First-principles data

Formula  Case  Functional  Remark  Thickness between its outer atomic planes [Å]  Height of the middle anion above the metals' mean [Å]  Out-of-plane 2D polarization (positive upward) [pC/m]  Electrostatic potential step (vacuum above minus below) [V]
α-In2Se3-type monolayer of In2Se2Te (Se-In-Te-In-Se from the bottom)  relaxed from a polar start, tetrahedral metal below and octahedral metal above  LDA  not checked against measurements; rough, as the gap is nearly or fully closed; another form is lower than the polar one  7.04  0.425  -8.85  -1.000
an α-In2Se3-type monolayer of In2SSe2 (S-In-Se-In-Se from the bottom)  relaxed from a polar start, fourfold metal below and sixfold above  r2SCAN+rVV10  not checked against measurements; another form is lower than the polar one  6.64  0.402  -11.27  -1.273
2D α-In2Se3-like AlGaSeTe2 with the bottom-to-top atomic sequence Te-Al-Se-Ga-Te  relaxed from a polar start, tetrahedral metal below and octahedral metal above  r2SCAN+rVV10  not checked against measurements; the polar form is unstable; another form is lower than the polar one  6.52  0.366  -8.31  -0.938